Simulation summary

With LDA, we obtain for Mn$_3$Sn (P6$_3$/mmc, No. 194) (under an applied pressure of 6 GPa) a total magnetic moment per atom of 1.05 μ_B/atom.
Calculations on cubic cesium cerium iodide (Cs2CeI6) (Fm-3m) with r2SCAN yield a K$_0$ of 9 GPa.
With TM, we obtain for NbSn$_3$S$_2$Se$_6$ (P2/m, No. 10) a density of states N(E) averaged over approximately E$_F$ ± 0.4 eV of 0.254 states/eV per atom.
Calculations on Co2Pt2Ni3 (R-3m) (-2.4% uniaxial strain along [1-100]) with EAM (force field) yield an average volume per atom of 12.0 Å^3/atom.